DFT results

We ran r2SCAN+rVV10 on atomic H adsorbed on amorphous Si3N4 with 4.3 NH2 and 4.3 NH per nm² (coverage 0.86 per nm²) (remark: a self-trapped state could be lower; one small patch, and a learned potential made the glass; the surface is metastable, as it has a lower form) and found that its shortest bond from adsorbate H to surface N is 1.04 angstrom.